Crystal  Space group  Case  Functional  Energy of formation [eV]
ordered BeHf₀.₂₅Ti₀.₇₅Si  P2/m, #10  neutral C interstitial defect, supercell size: 24 atoms, reference: pure elements  MACE-MPA-0 (machine-learned potential)  1.0